Simulation summary

Within GGA-PBEsol, In5PAs4 (R3m) (+1.12% shear strain between [11-20] and [1-100]) is found to have a mean distance to the nearest neighbour of 2.605 Å, a shortest distance from As to its first shell of neighbours of 2.623 Å and a longest distance from As to its first shell of neighbours of 2.637 Å.